Calculated properties

According to DFT-r2SCAN, Ta4MnNi (I422) has an interband ε2 (3 eV) of 20 and an interband ε2 (5 eV) of 13.

At the r²SCAN + spin-orbit coupling level, C15H12ClNO5 (P-1) shows a valence spin splitting of 0.00 meV, a valence spin splitting coefficient α of 0.00 eV Å, a conduction spin splitting of 0.00 meV and a conduction spin splitting coefficient α of 0.00 eV Å.

At the r²SCAN+U level, ZnCoSnF6 (P312) shows an electron mass (in the ab plane) of 42 m_e.

According to r²SCAN+U, SrV(AsO4)2 (C2/m) has a bulk modulus of 64 GPa.